Simulation summary

initially bare monoclinic HfO₂ (1̄11) surface after exchanging 0.8 O nm⁻² for 2 Cl apiece, 1.31 nm² cell
functional: r²SCAN+rVV10
E_vac(modified) − E_vac(unmodified), each relative to the potential deep in the slab: 0.33 eV